Calculated properties

N_i near the SiO$_{2}$/Si$_{3}$N$_{4}$ interface, 3.1 Å into the amorphous Si3N4 from interface 1, bonded to 1 N + 2 Si at charge +1, bonded to 3 Si at charge -3
functional: HSE06
remark: one site in one model; the glass itself may hold the carrier; this method missed its lab check
vertical level above valence band of amorphous Si3N4 (charge +1 to 0): 2.13 eV
relaxation energy after the vertical transition (charge +1 to 0): 1.26 eV
vertical level above valence band of amorphous Si3N4 (charge 0 to +1): -0.31 eV
relaxation energy after the vertical transition (charge 0 to +1): 1.18 eV
mass-weighted displacement ΔQ between the charge states (+1/0): 1.7 amu^½ Å